Q: What does PBEsol give for zinc-blende indium phosphide (F-43m) (-3% axial strain in the [001] direction)?
A: The theoretical E_g^dir is 0.472 eV.
Measurements on unstrained InP (F-43m) find a band gap of 1.35 eV (300 K).

Q: What does PBEsol give for wurtzite magnesium sulfide (P63mc)?
A: The theoretical E_g^dir is 3.316 eV.

Task: estimate the GW (G0W0 from PBEsol) result for w-aluminum nitride (-1.5% axial strain in the [11-20] direction).
Answer: theoretical E_g^dir 5.877 eV
Experimentally, unstrained AlN (2H, P63mc) has a band gap of 6.2 eV (300 K).

Q: What does PBEsol give for lanthanum iodide (LaI3) (Fm-3m)?
A: The theoretical E_g^dir is 1.579 eV.